r²SCAN+rVV10 predicts that the band of the rock of PH2 bonded to Si (one mode per cell) at the reacting site after the step PH3(g) → PH2* + H* (at the two atoms of one dimer (bare Si and bare Ge)) on bare silicon (001) surface with a 2×1 reconstruction (2.4 nm² surface cell) (remark: the product may have lower forms) has a harmonic wavenumber of 693 cm-1 and a harmonic wavenumber with D in place of H of 509 cm-1.
PBEsol at r²SCAN's lattice gives B on Si's site next to F on O's site in alpha-quartz SiO2 (space group P3221) (charge 0, C1 symmetry, local vibrational mode: the highest of 5, mainly a stretch of O-B) (remark: its lab check passed, but had no case like this) a harmonic wavenumber of 1340 cm-1.